Computed values

Compound  Space group  Case  Functional  Remark  Isotropic ¹⁷⁷Hf hyperfine coupling a [MHz]  Axial ¹⁷⁷Hf hyperfine coupling b (A∥ = a + 2b) [MHz]
monoclinic HfO<sub>2</sub>  P2<sub>1</sub>/c  defect pair of hafnium-site niobium and hafnium-site tin, charge 0, spin 1/2, about C1 symmetry, nucleus: Hf with 7 O at 2.05 to 2.25 Å, 3.4 Å from the atom with the most spin  r²SCAN on HSE06 geometries  hardly checked against measurements for such a metal; the isotropic part lacks core polarization  7.32  0.51